Crystal, Symmetry, Case, Functional, Remark, Result
CrRh8, I4/mmm, "(1 1 0) surface, t_film = 11.3 Å", DFT (r2SCAN), -, density of states within about 0.2 eV of the Fermi level 1.177 states/eV per atom
Au4Sc, I4/m, -, DFT-PBEsol, -, density of states within about 0.2 eV of the Fermi level 0.274 states/eV per atom
CaGa3Zn, -, "(100) film, thickness: approx. 8 Å", DFT (LDA), doubtful, density of states within about 0.2 eV of the Fermi level 0.471 states/eV per atom
Hf2MoPtSi2, Pmn2_1, "(1 1 0) surface, t_film = 9.7 Å", DFT-PBEsol, -, density of states within about 0.2 eV of the Fermi level 0.751 states/eV per atom
MnRhP, Pnma, "(010) surface, 3.6 Å film", DFT-PBEsol, -, density of states within about 0.2 eV of the Fermi level 0.566 states/eV per atom; spin polarisation near the Fermi level -32.01 %; largest spin moment on one atom 3.178 μB
ScW, P4/nmm, "(101) surface, 11.8 Å film", DFT (r2SCAN), -, density of states within about 0.2 eV of the Fermi level 1.123 states/eV per atom
CuLaRhY, F-43m, "(1 1 0) surface, t_film = 4.9 Å", r²SCAN+SOC, doubtful, density of states within about 0.2 eV of the Fermi level 0.824 states/eV per atom
IrCuZnGa, I-4m2, "(100) surface, 9.5 Å film", LDA+SOC, -, density of states within about 0.2 eV of the Fermi level 0.363 states/eV per atom
GeMnS4, C2/m, "sheet, 1-layer", r²SCAN+rVV10, -, density of states within about 0.2 eV of the Fermi level 0.123 states/eV per atom; spin polarisation near the Fermi level 18.24 %; largest spin moment on one atom 3.065 μB
SSe7Sn3Ta, Pm, "sheet, 1-layer", r²SCAN+D3(BJ), -, density of states within about 0.2 eV of the Fermi level 0.148 states/eV per atom
InNi3, P6_3/mmc, "(10-10) surface, t_film = 4.6 Å", hybrid DFT (HSE06), -, density of states within about 0.2 eV of the Fermi level 0.356 states/eV per atom; spin polarisation near the Fermi level 0.99 %; largest spin moment on one atom 0.930 μB
Zr2TiN, Immm, "(010) surface, 6.1 Å film", vdW-DF-C09, -, density of states within about 0.2 eV of the Fermi level 0.792 states/eV per atom